Calculated properties

Within PBEsol on r²SCAN geometries, the model's 12 N atoms bonded to five Ti in the electrode in a stack of amorphous HfO2 between TiN(001) electrodes (remark: atoms' shifts narrowly missed their lab check; one small model of the interface; the stack has a lower, rebuilt form) is found to have a mean initial-state N 1s binding energy shift relative to the electrode-interior average of -0.33 eV, a lowest initial-state N 1s chemical shift referenced to the mean peak position inside the electrode of -0.44 eV and a maximum initial-state N 1s core-level shift relative to the mean line inside the electrode of -0.18 eV.

The model's 44 N atoms bonded to three Si in the amorphous Si3N4 in a stack of Si3N4 film on the GaN(1-100) substrate was studied in PBEsol on HSE06 geometries (remark: atoms' shifts narrowly missed their lab check; one small model of the interface; includes this model's interface dipole), where its mean initial-state N 1s BE shift vs. the mean line inside the GaN equals -1.14 eV, its min. initial-state N 1s CLS (vs. GaN interior average) equals -2.25 eV and its N 1s core-level BE shift (initial state, highest value, relative to the mean inside the GaN) equals -0.47 eV.